Computed values

* CdSi$_2$O$_5$ (Pbam, no. 55), temperature: 300, mass of: Cd, mass: 40.1: Boltzmann equation in the hybrid HSE06, with Cd's mass set to 40.1 coherence fraction κ$_C$/κ$_L$ at 300 K (HSE06 phonon BTE, one element's mass changed) 8.81 %, HSE06-BTE ratio of four-phonon to total scattering for heat-conducting modes at T = 300 K, with the mass of one atomic species altered 7.6 %, phonon mean free path at 50% cumulative lattice thermal conductivity at 300 K (BTE, HSE06, one element's mass changed) 43.1 nm, κ$_{lat}$(300 K) along the a axis from the BTE with HSE06 force constants and mass substitution on one element 7.59 W/(m K), κ$_L$ along b at 300 K (BTE, HSE06, one element's mass modified) 12.86 W/(m K), κ$_{ph}$ parallel to c at 300 K from the Peierls–Boltzmann equation at the HSE06 level, with one element assigned a different mass 9.55 W/(m K)
* orthorhombic MgSiN$_2$, temperature: 300, mass of: Si, mass: 72.6: Boltzmann equation in the hybrid HSE06, with Si's mass set to 72.6 coherence fraction κ$_C$/κ$_L$ at 300 K (HSE06 phonon BTE, one element's mass changed) 0.50 %, HSE06-BTE ratio of four-phonon to total scattering for heat-conducting modes at T = 300 K, with the mass of one atomic species altered 1.9 %, phonon mean free path at 50% cumulative lattice thermal conductivity at 300 K (BTE, HSE06, one element's mass changed) 230.1 nm, κ$_{lat}$(300 K) along the a axis from the BTE with HSE06 force constants and mass substitution on one element 57.40 W/(m K), κ$_L$ along b at 300 K (BTE, HSE06, one element's mass modified) 64.79 W/(m K), κ$_{ph}$ parallel to c at 300 K from the Peierls–Boltzmann equation at the HSE06 level, with one element assigned a different mass 65.78 W/(m K)
* CuAlSeS (I2$_1$2$_1$2$_1$, no. 24), temperature: 300, mass of: Al, mass: 69.7: Boltzmann equation in the hybrid HSE06, with Al's mass set to 69.7 coherence fraction κ$_C$/κ$_L$ at 300 K (HSE06 phonon BTE, one element's mass changed) 2.00 %, HSE06-BTE ratio of four-phonon to total scattering for heat-conducting modes at T = 300 K, with the mass of one atomic species altered 15.0 %, phonon mean free path at 50% cumulative lattice thermal conductivity at 300 K (BTE, HSE06, one element's mass changed) 144.4 nm, κ$_{lat}$(300 K) along the a axis from the BTE with HSE06 force constants and mass substitution on one element 6.00 W/(m K), κ$_L$ along b at 300 K (BTE, HSE06, one element's mass modified) 5.56 W/(m K), κ$_{ph}$ parallel to c at 300 K from the Peierls–Boltzmann equation at the HSE06 level, with one element assigned a different mass 6.17 W/(m K)
* Mg$_3$ZnS$_4$ (P$\bar{4}$3m, no. 215), temperature: 300, mass of: Mg, mass: 65.4: Boltzmann equation in the hybrid HSE06, with Mg's mass set to 65.4 coherence fraction κ$_C$/κ$_L$ at 300 K (HSE06 phonon BTE, one element's mass changed) 1.39 %, HSE06-BTE ratio of four-phonon to total scattering for heat-conducting modes at T = 300 K, with the mass of one atomic species altered 14.4 %, phonon mean free path at 50% cumulative lattice thermal conductivity at 300 K (BTE, HSE06, one element's mass changed) 243.4 nm, κ$_{lat}$(300 K) along the a axis from the BTE with HSE06 force constants and mass substitution on one element 24.83 W/(m K), κ$_L$ along b at 300 K (BTE, HSE06, one element's mass modified) 24.83 W/(m K), κ$_{ph}$ parallel to c at 300 K from the Peierls–Boltzmann equation at the HSE06 level, with one element assigned a different mass 24.83 W/(m K)
* cation-ordered orthorhombic ZnTiN$_2$, temperature: 300, mass of: N, mass: 7.0: Boltzmann equation in the hybrid HSE06, with N's mass set to 7 coherence fraction κ$_C$/κ$_L$ at 300 K (HSE06 phonon BTE, one element's mass changed) 0.60 %, HSE06-BTE ratio of four-phonon to total scattering for heat-conducting modes at T = 300 K, with the mass of one atomic species altered 3.5 %, phonon mean free path at 50% cumulative lattice thermal conductivity at 300 K (BTE, HSE06, one element's mass changed) 194.8 nm, κ$_{lat}$(300 K) along the a axis from the BTE with HSE06 force constants and mass substitution on one element 29.08 W/(m K), κ$_L$ along b at 300 K (BTE, HSE06, one element's mass modified) 29.26 W/(m K), κ$_{ph}$ parallel to c at 300 K from the Peierls–Boltzmann equation at the HSE06 level, with one element assigned a different mass 29.63 W/(m K)
* CdBeTe$_2$ (I$\bar{4}$2d, no. 122), temperature: 300, mass of: Cd, mass: 24.3: Boltzmann equation in the hybrid HSE06, with Cd's mass set to 24.3 coherence fraction κ$_C$/κ$_L$ at 300 K (HSE06 phonon BTE, one element's mass changed) 1.00 %, HSE06-BTE ratio of four-phonon to total scattering for heat-conducting modes at T = 300 K, with the mass of one atomic species altered 14.0 %, phonon mean free path at 50% cumulative lattice thermal conductivity at 300 K (BTE, HSE06, one element's mass changed) 109.6 nm, κ$_{lat}$(300 K) along the a axis from the BTE with HSE06 force constants and mass substitution on one element 15.20 W/(m K), κ$_L$ along b at 300 K (BTE, HSE06, one element's mass modified) 15.20 W/(m K), κ$_{ph}$ parallel to c at 300 K from the Peierls–Boltzmann equation at the HSE06 level, with one element assigned a different mass 12.94 W/(m K)
* WTe$_3$O$_{12}$ (P$\bar{1}$, no. 2), temperature: 300, grain: 20, mass of: O, mass: 64.0: Boltzmann equation in the hybrid HSE06, with O's mass set to 64 coherence fraction κ$_C$/κ$_L$ at 300 K (HSE06 phonon BTE, one element's mass changed) 4.04 %, HSE06-BTE ratio of four-phonon to total scattering for heat-conducting modes at T = 300 K, with the mass of one atomic species altered 4.1 %, phonon mean free path at 50% cumulative lattice thermal conductivity at 300 K (BTE, HSE06, one element's mass changed) 34.0 nm, κ$_{lat}$(300 K) along the a axis from the BTE with HSE06 force constants and mass substitution on one element 13.48 W/(m K), κ$_L$ along b at 300 K (BTE, HSE06, one element's mass modified) 16.09 W/(m K), κ$_{ph}$ parallel to c at 300 K from the Peierls–Boltzmann equation at the HSE06 level, with one element assigned a different mass 13.07 W/(m K)
* SnSiO4 (I-4), temperature: 300, mass of: Sn, mass: 72.6: Boltzmann equation in the hybrid HSE06, with Sn's mass set to 72.6 coherence fraction κ$_C$/κ$_L$ at 300 K (HSE06 phonon BTE, one element's mass changed) 7.86 %, HSE06-BTE ratio of four-phonon to total scattering for heat-conducting modes at T = 300 K, with the mass of one atomic species altered 64.2 %, phonon mean free path at 50% cumulative lattice thermal conductivity at 300 K (BTE, HSE06, one element's mass changed) 7.0 nm, κ$_{lat}$(300 K) along the a axis from the BTE with HSE06 force constants and mass substitution on one element 3.18 W/(m K), κ$_L$ along b at 300 K (BTE, HSE06, one element's mass modified) 3.18 W/(m K), κ$_{ph}$ parallel to c at 300 K from the Peierls–Boltzmann equation at the HSE06 level, with one element assigned a different mass 2.22 W/(m K)